Simulation summary

compound; space group; functional; remark; result
Ca2AgAuAs2; Amm2; MS1; doubtful: it includes the strain energy of another functional's geometry; formation energy -0.88 eV/atom
CdMg3O4; Pmm2; r2SCAN; -; volume 12.8 Å³/atom
Ga2Al5As7; R3m; r2SCAN; doubtful; mean electron effective mass 0.34 m_e
PdFe2Ti3; P4/mmm, #123; TPSS; doubtful: it includes the strain energy of another functional's geometry; formation energy -0.45 eV/atom